Q: What does PBEsol give for Ir4Ga3Si [P4/mmm, No. 123]?
A: The volume per atom is 13.7 Å3/atom.